Calculated properties

Calculations on those unreacted C-H bonds that were held in place (30 per cell) around the step O-H* + SiMe3(NMe2) → O-SiMe3* + HNMe2 on trimethylsilylated α-cristobalite SiO2(101) (2.4 OSiMe3/nm², 2.4 OH/nm²) (A_cell = 1.6 nm²) with finite-field PBEsol (remark: not checked against measurements; one of several forms of this termination; each bond is taken as a local mode) yield a summed infrared intensity of their stretches (before the step, field normal to the surface) of 24 km/mol.